Computed values

At the r²SCAN level, a Si_Al substitutional defect at the Σ7 (321)[-111] symmetric tilt GB in RuAl (CsCl type) (Al substitutional site, 2.3 Å off the boundary plane, 1 solute/1.00 nm²) (remark: not checked against measurements) shows an energy change on moving the solute from a substitutional site in bulk RuAl to the segregation site of 0.11 eV.
According to r²SCAN, Ti substituting for Ru at the metastable form of the coincidence interface of RuAl(110) with O-terminated α-quartz SiO2(0001) (solute substitution for Ru at a distance of 0.6 Å from the interface plane, one solute per 1.26 nm², 10:6 surface-cell coincidence, 0° rotation, strain on SiO2 1.1% and -1%) (remark: not checked against measurements; an idealized interface, with no sites tried inside the SiO2; the partner has distorted; the clean interface may be only metastable; the host has moments that may be an artifact; the interface was relaxed in a higher electronic state) has an energy change on moving the solute from a substitutional site in bulk RuAl to the segregation site of -1.89 eV.
At the r²SCAN level, Si substituting for Al at the coincidence interface of RuAl(110) with Si-terminated 3C-SiC(111) (interfacial solute density of one atom per 1.64 nm², 13:20 surface cells in coincidence at 16.1°, SiC side strained by 0.8% and -1.3%) (remark: not checked against measurements; an idealized interface, with no sites tried inside the SiC; the host has moments that may be an artifact) shows a solute binding energy at the most stable site relative to a substitutional site in bulk RuAl, negative if bound of -0.19 eV.